First-principles data

We ran HSE06 on a C-on-O substitution complexed with a Mg-on-Al substitution in corundum (Al2O3) (charge 0, spin 1/2, about C1 symmetry, nucleus: Al with 6 O at 1.83 to 1.98 Å, 2.88 Å from the atom with the most spin) (remark: the sign means little, as η is near 1) and found that its e²qQ/h of ²⁷Al is 3.74 MHz and its nuclear quadrupole coupling asymmetry η is 0.95.

When a Hf-on-Al substitution complexed with a Si-on-Al substitution in wurtzite AlN (charge -1, spin 1/2, about Cs symmetry, nucleus: Al with 4 N at 1.88 to 1.90 Å, 5.29 Å from the atom with the most spin, mean of 2 alike) is calculated with HSE06, the e²qQ/h of ²⁷Al is 1.72 MHz, the nuclear quadrupole coupling asymmetry η is 0.28, the Voronoi atomic spin population ρ is 0.004 electrons, the spin-up minus spin-down s occupation in the atom's PAW sphere is 0.001 electrons and the p-orbital spin population in the atom's PAW sphere is 0.001 electrons.